{"formula": "Al2Ru", "sg": "Fm-3m", "xc": "DFT-PBEsol", "bulk modulus [GPa]": 134}
{"formula": "CdPtCl6", "sg": "R-3", "xc": "DFT-PBEsol", "volume [Å³ per atom]": 22.3}
{"formula": "LaScAl2O6", "sg": "P-3m1", "case": "ε_biax = +0.5% in the (10-10) plane", "xc": "DFT-r2SCAN", "hole mass (harmonic mean over directions) [m_e]": 1.731, "energy relative to the unstrained cell [meV/atom]": 0.432, "mean in-plane stress, positive in tension [GPa]": 1.170}
{"formula": "Fe3Ni2", "sg": "P4/mmm", "case": "under biaxial strain of +2.4% in the (001) plane, other dimensions fixed", "xc": "EAM (force field)", "remark": "doubtful: it relaxed to a cell whose proportions differ from the given one's by over 8%", "energy relative to the unstrained cell [meV/atom]": 14.42, "mean in-plane stress, positive in tension [GPa]": 7.819}
{"formula": "Li2PtC2", "sg": "P-3m1", "case": "ε_[11-20] = -0.5%, uniaxial", "xc": "LAK", "volume [Å³ per atom]": 13.9}
{"formula": "SrSnGe2", "sg": "P4/mmm", "case": "0.5 GPa", "xc": "DFT-r2SCAN", "remark": "doubtful", "density of states within about 0.2 eV of the Fermi level [states/eV per atom]": 0.496, "mean Fermi velocity [10⁵ m/s]": 6.031}
{"formula": "SrMgZnN2", "sg": "P2/c", "xc": "MACE-MPA-0 (machine-learned potential)", "formation energy [eV per atom]": -0.51}
{"formula": "Ti5NbN6", "sg": "P-3m1", "xc": "SevenNet-0 (machine-learned potential)", "bulk modulus [GPa]": 280}
{"formula": "Pb2HfZrO6", "sg": "Fm-3m", "xc": "DFT-r2SCAN", "lattice constant a [Å]": 8.292, "density [g/cm³]": 9.090, "mean distance to the nearest neighbour [Å]": 2.240}
{"formula": "PbZnTe2", "sg": "R-3m", "xc": "DFT-PBE", "formation energy [eV per atom]": -0.26}
{"formula": "SiC", "sg": "P-6m2", "case": "started as WC type", "xc": "rev-vdW-DF2", "remark": "doubtful: the cell is unstable against strain in DFT", "elastic constant C11 [GPa]": 435.8, "elastic constant C12 [GPa]": 41.54, "elastic constant C13 [GPa]": 63.27, "elastic constant C33 [GPa]": 561.0, "elastic constant C44 [GPa]": -30.54}
{"formula": "NbWSe4", "sg": "P-6m2", "xc": "DFT-PBE", "density of states within about 0.2 eV of the Fermi level [states/eV per atom]": 0.452}
{"formula": "CaIn2Se4", "sg": "Aem2", "xc": "HSE06@PBE", "computed smallest direct gap [eV]": 2.267}
{"formula": "HfV3N4", "sg": "P4/mmm", "xc": "GFN1-xTB (tight binding)", "shear modulus (Hill average) [GPa]": 86.66, "Young's modulus (Hill average) [GPa]": 228.0, "elastic constant C11 [GPa]": 363.0, "elastic constant C12 [GPa]": 148.7, "elastic constant C13 [GPa]": 115.0, "elastic constant C33 [GPa]": 373.4}
{"formula": "Y2Ni2Ga2O9", "sg": "Pbam", "xc": "PBE+U", "magnetic moment [μB per atom]": 0.13}
{"formula": "Y2ScInN4", "sg": "R3m", "xc": "DFT (LDA)", "electron effective mass [electron masses]": 0.37}